Ta5In2C3 (R-3m) by PET-OMAD-S (machine-learned potential) → mean atomic volume 14 A^3/atom
Ta2NbN3 (P-6), -1.5% biaxial strain in the (0001) plane by GGA-PBEsol → calculated bandgap energy 0.0 eV